DFT results

Calculations on GaLuO3 in Pm-3m with BEEF-vdW yield a hole effective mass (harmonic mean over directions) of 0.832 m0, a G_VRH of 98.13 GPa, a modulus of elasticity (Hill average) of 250.0 GPa, a C11 of 328.9 GPa and a C12 of 111.8 GPa.
With PBEsol, we obtain for ScBiS2 in C2/c a DOS within ~0.2 eV of EF of 0.134 states/eV per atom.
With r²SCAN, we obtain for ordered Zr3Co2Si1.5Ge1.5 in Amm2 an E_form of -0.78 eV atom⁻¹.
Calculations on MoReGaC in P-3m1 with LDA yield a calculated bandgap energy of 0.00 eV.
With LDA, we obtain for MnNbO3 in R-3 (remark: doubtful: it includes the strain energy of another functional's geometry) an E_form of -2.41 eV atom⁻¹.
Calculations on Zn2AgMgTe4 in Ama2 with PET-OMat-S (machine-learned potential) yield an E_form of -0.42 eV atom⁻¹.
With HSE03, we obtain for PtCoLaSi2 in P4/nmm a DOS within ~0.2 eV of EF of 0.439 states/eV per atom, a spin polarisation near the Fermi level of -7.15 % and a maximum atom-resolved spin moment of 1.075 μ_B.
With PBEsol, we obtain for ordered Ge0.2Si0.8C in P3m1 a calculated bandgap energy of 1.56 eV.
Calculations on C5H4O3 in P2_1/c with r2SCAN+D3(BJ) yield a calculated min. direct gap of 3.809 eV.
With SevenNet-l3i5 (machine-learned potential), we obtain for ordered Al0.25In0.5Ga0.25P0.75Sb0.25 in Pm (+1.6% biaxial strain in the (001) plane) a total energy per atom referenced to zero strain of 5.082 meV per atom and an average in-plane stress (σxx + σyy)/2 (tensile > 0) of 1.941 GPa.
Calculations on V2WCr2 in R-3m with PET-OMat-S (machine-learned potential) yield a C44 of 87.17 GPa, a Poisson's ratio (Voigt–Reuss–Hill average) of 0.355, a polycrystalline longitudinal sound velocity of 5.688 km s⁻¹, a shear sound speed (polycrystalline) of 2.697 km s⁻¹ and a θD from the mean sound velocity of 382.1 K.
Calculations on YV2Ru3 in P4/mmm with r2SCAN-L (remark: doubtful: the average over energy may be far from the value at the Fermi level itself, and can even change the other way) yield a DOS within ~0.2 eV of EF of 0.852 states/eV per atom.
Calculations on CdCuGe2P3As in P1 with MACE-MPA-0 (machine-learned potential) yield a G_VRH of 25.63 GPa, a modulus of elasticity (Hill average) of 67.86 GPa, a Poisson's ratio (Voigt–Reuss–Hill average) of 0.324, a polycrystalline longitudinal sound velocity of 4.592 km s⁻¹, a shear sound speed (polycrystalline) of 2.344 km s⁻¹ and a θD from the mean sound velocity of 280.1 K.
With r2SCAN+SOC, we obtain for Ti2Si2O7 in C2/m (+2.25% uniaxial strain along [010]) a net spin moment of 0.18 μ_B/atom.
With LDA, we obtain for HfW2S8 in P-3m1 a calculated min. direct gap of 0.733 eV.
With PBEsol, we obtain for Al5InSbAs5 in P3m1 an electron band mass of 0.13 m0.